## tetragonal Mo2VB2 in No. 127
GGA-PBEsol results
min. optical phonon freq. at Γ (imag. as negative): 143.0 cm^-1
phonon contribution to the basal-plane electrical resistivity at 300 K: 18.90 μΩ·cm
phonon-limited electrical resistivity ρc at 300 K: 42.14 μΩ·cm
λep: 0.513
mean free path le of conduction electrons at 300 K: 4.987 nm

## rhombohedral Ga6InP5As2 in No. 160, ε_[11-20] = -1.5%, uniaxial
GGA-PBEsol results
min. optical phonon freq. at Γ (imag. as negative): 32.77 cm^-1

## hexagonal BaSi2 in No. 191, ε_[11-20] = +0.5%, uniaxial
r2SCAN meta-GGA results
min. optical phonon freq. at Γ (imag. as negative): -89.47 cm^-1

## spinel MgV2O4 in Fd-3m
r2SCAN meta-GGA results
remark: not the ground state; doubtful: the result may have an error that comes from the set-up or the analysis
min. optical phonon freq. at Γ (imag. as negative): -1188 cm^-1

## rhombohedral Sc3LuO6 in No. 146
MACE-MPA-0 (machine-learned potential) results
min. optical phonon freq. at Γ (imag. as negative): 152.8 cm^-1

## Re3Ga in Fm-3m
GGA-PBEsol results
min. optical phonon freq. at Γ (imag. as negative): 55.35 cm^-1

## Ge3As4 in I-43d
GGA-PBEsol results
min. optical phonon freq. at Γ (imag. as negative): 40.65 cm^-1

## monoclinic HgCd2Se3 in No. 9, +0.75% isotropic strain within the (001) plane
MACE-MPA-0 (machine-learned potential) results
min. optical phonon freq. at Γ (imag. as negative): 25.97 cm^-1

## trigonal ZnCaFr2I6 in No. 164
PET-MAD-S 1.6 (machine-learned potential) results
min. optical phonon freq. at Γ (imag. as negative): 22.02 cm^-1

## trigonal Hg2Cd3MgS6 in No. 156
PET-OMAD-S (machine-learned potential) results
min. optical phonon freq. at Γ (imag. as negative): 20.10 cm^-1

## hexagonal ZnSrOTe in No. 186, +0.75% isotropic strain within the (10-10) plane
GGA-PBEsol results
min. optical phonon freq. at Γ (imag. as negative): 38.79 cm^-1
⟨ε∞⟩: 6.183
direction-averaged n(0): 2.487

## tetragonal ordered Cd0.25Hg0.75Te in No. 121, 1 GPa
Stillinger-Weber (force field) results
min. optical phonon freq. at Γ (imag. as negative): 56.44 cm^-1

## Al5P2As2Sb in I-4m2
GGA-PBEsol results
min. optical phonon freq. at Γ (imag. as negative): 59.30 cm^-1

## trigonal ZnCoBa2O2Se2 in No. 156
HSE06 hybrid DFT results
remark: not the ground state
min. optical phonon freq. at Γ (imag. as negative): 46.10 cm^-1

## hexagonal ZnTe in No. 181, uniaxially strained by +2.25% along [0001], zero transverse strain
r2SCAN meta-GGA results
min. optical phonon freq. at Γ (imag. as negative): 51.99 cm^-1

## orthorhombic Cd6STe5 in No. 21
r2SCAN meta-GGA results
min. optical phonon freq. at Γ (imag. as negative): 33.74 cm^-1
directionally averaged lattice thermal conductivity κL at 300 K: 3.879 W/m·K
isotopically pure lattice thermal conductivity κ_pure at 300 K, averaged over x, y and z: 3.921 W/m·K

## orthorhombic RuWV4 in No. 65, -3% isotropic strain within the (001) plane
r2SCAN meta-GGA results
min. optical phonon freq. at Γ (imag. as negative): 181.9 cm^-1

## rhombohedral AgCa2LiF6 in No. 146
r2SCAN meta-GGA results
min. optical phonon freq. at Γ (imag. as negative): 59.19 cm^-1
⟨ε∞⟩: 2.264
direction-averaged n(0): 1.505
birefringence Δn (ne − no): -0.007

## Ca3Cd2Cu2As4 in P-3m1, on the lattice of Ca3Mg2Cu2As4
GGA-PBEsol results
min. optical phonon freq. at Γ (imag. as negative): 49.73 cm^-1

## orthorhombic Zr3HfCN3 in No. 25
GGA-PBEsol results
min. optical phonon freq. at Γ (imag. as negative): 137.5 cm^-1
λep: 0.555
mean free path le of conduction electrons at 300 K: 7.172 nm

## tetragonal ordered Ga0.5Al0.5N in No. 115, 2.5 GPa
GGA-PBEsol results
min. optical phonon freq. at Γ (imag. as negative): 161.2 cm^-1
directionally averaged lattice thermal conductivity κL at 300 K: 111.4 W/m·K
in-plane (⊥ c) lattice thermal conductivity at 300 K: 129.5 W/m·K
κL along the c axis at 300 K: 75.28 W/m·K
isotopically pure lattice thermal conductivity κ_pure at 300 K, averaged over x, y and z: 119.9 W/m·K

## Li2NaInCl6 in R3
HSE06 hybrid DFT results
min. optical phonon freq. at Γ (imag. as negative): 77.91 cm^-1

## CdI2-type HfSe2, 1.5 GPa
PET-OMat-S+D3(BJ) (machine-learned potential) results
min. optical phonon freq. at Γ (imag. as negative): 93.08 cm^-1

## trigonal ZnHg3S3Se in No. 156
GGA-PBEsol results
min. optical phonon freq. at Γ (imag. as negative): 17.61 cm^-1